Simulation summary

Hf2Se3 (P21/m) by GGA-PBEsol (remark: doubtful: it relaxed to a cell whose proportions differ from the given one's by over 8%) -> density of states within about 0.4 eV of the Fermi level 0.468 states/eV per atom
La6In2N, slab model of the (111) surface, thickness ≈ 12 Å, indices referred to the ordered cell, Fe substituted for the outermost In by GGA-PBEsol -> spin polarisation near the Fermi level -19.82 %, largest spin moment on one atom 2.823 μB
Rb2Mn3O4 (P-1), substitutional Fe impurity at the Mn site (Fe_{Mn}) (site 2 of 2), 1-in-12 replacement by r2SCAN+rVV10 (remark: not the ground state) -> net spin moment of the cell 59 μB, largest spin moment on one atom 4.171 μB
BaCaZn (P4/mmm) by GGA-PBEsol -> volume 34.4 Å³/atom
Y5Ni2As (Fmmm), neutral Y vacancy (3-fold site), 32-atom cell by LDA -> density of states within about 0.4 eV of the Fermi level 0.907 states/eV per atom
RbGeVCl6 (P312), (11-20) facet, d_slab = 13.0 Å by GGA-PBEsol -> net magnetic moment 0.22 μB/atom
Fe3Si (Fm-3m), Ir substituting for Si, 1 in 8 by r²SCAN -> density of states within about 0.4 eV of the Fermi level 0.733 states/eV per atom, spin polarisation near the Fermi level -43.27 %, net spin moment of the cell 55.82 μB, largest spin moment on one atom 2.696 μB
Ca3Ir2Zn3 (Cmcm), (0 0 1) facet, d_slab = 14.8 Å by GGA-PBEsol -> theoretical band gap 0.00 eV
BaAgAlH6 (F-43m), substitutional Ga impurity at the Al site (Ga_{Al}), 1-in-4 replacement by GGA-PBEsol -> lattice constant a 7.661 Å, mean distance from the doped site to its 6 nearest neighbours 1.822 Å, change in volume per atom -0.199 %
MgHfAs2 (R-3m), (11-20) facet, d_slab = 11.4 Å by LDA -> density of states within about 0.2 eV of the Fermi level 0.137 states/eV per atom
Zr8Au (I4/mmm), (0 0 1) facet, d_slab = 6.3 Å by GGA-PBEsol -> work function 3.76 eV
HfTi2Pt2NiAl3 (Amm2) by r²SCAN -> mean distance from Ti to its 11 nearest neighbours 2.838 Å